initially adsorbate-free p(2×2) buckled-dimer Si$_{0.5}$Ge$_{0.5}$(100), bearing 8.2 adsorbed Cl atoms per nm², removal of one surface atom as GeCl4(g), 1.23 nm² slab cell
functional: RPBE//r2SCAN+rVV10
remark: not checked against measurements; a rebuilt layer, which a real surface needn't reach; an upper bound; one random arrangement of the alloy
lowest-energy removal cost among the sites examined, any ligands taken off the surface: 3.36 eV

monolayer F-terminated Si(111) (one F per top Si atom) after uptake of a further 6.9 F atoms per nm², removal of one surface atom as SiF3(g), 1.15 nm² slab cell
functional: r2SCAN+rVV10
remark: not checked against measurements; a rebuilt layer, which a real surface needn't reach; an upper bound
lowest-energy removal cost among the sites examined, any ligands taken off the surface: 2.67 eV